Computed values

## BaC4O4 in C2/m
DFT-r2SCAN results
optical permittivity ε_opt: 3.06
lowest zone-center optical phonon frequency: 106 cm⁻¹
top of the phonon spectrum at Γ with the LO–TO correction applied: 1818 cm⁻¹